{"formula": "3C-SiC", "sg": "F-43m", "case": "Cu on Si's site, 3C polytype, charge +1, spin 1, about C3v symmetry", "xc": "PBEsol on HSE06 geometries", "combined contribution of all carbon atoms to the net spin magnetisation [electrons]": 1.43, "combined contribution of all copper atoms to the net spin magnetisation [electrons]": 0.40, "combined contribution of all silicon atoms to the net spin magnetisation [electrons]": 0.17}
{"formula": "diamond (carbon)", "case": "Li_{C} defect, -1 charge state, spin-1, near-Cs symmetry", "xc": "DD-PBE0 on HSE06 geometries", "combined contribution of all carbon atoms to the net spin magnetisation [electrons]": 1.81, "combined contribution of all lithium atoms to the net spin magnetisation [electrons]": 0.19}